Calculated properties

| Compound | Case | Functional | Remark | net areal density of Si atoms added per cycle at 100 °C [atoms/nm²] | net areal density of Ti atoms added per cycle at 100 °C [atoms/nm²] | net areal density of Si atoms added per cycle at 200 °C [atoms/nm²] | net areal density of Ti atoms added per cycle at 200 °C [atoms/nm²] | net areal density of Si atoms added per cycle at 300 °C [atoms/nm²] | net areal density of Ti atoms added per cycle at 300 °C [atoms/nm²] |
|---|---|---|---|---|---|---|---|---|---|
| Ti(C6H6)2/SiH3Cl thermal ALD process for TiSi2 on Si-terminated C49 TiSi2(021) (a < c < b setting) | doses: 10 Pa for 2 s then 100 Pa for 10 s, with 5 s purges | a mean-field microkinetic model on r2SCAN+rVV10//rev-vdW-DF2 (worse than guessing on published processes) | this model missed its lab check; growth from the precursor alone may be false; the model has no sink for the precursor's carbon, so any that stays limits growth; some by-products' volatility is assumed; saturation is unsure, as dense layers rebuild the surface; no growth of TiSi2, with solid SiC favoured; that may be false, as this functional puts deposition too far uphill; the lack of growth may be false, as a ligand can't leave in the model | 0.00 | 0.00 | 0.00 | 0.00 | 0.00 | 0.00 |